Computed values

1. Sc3InGa2N6 (P3m1), neutral Sc-on-In antisite, 48-atom cell, from the pure elements: r²SCAN+rVV10 E$_{f}$ -4.5 eV
2. β-silicon nitride, neutral Li at an interstitial site, supercell size: 28 atoms, chemical potential limit: Si-rich: PBEsol E$_{f}$ 2.0 eV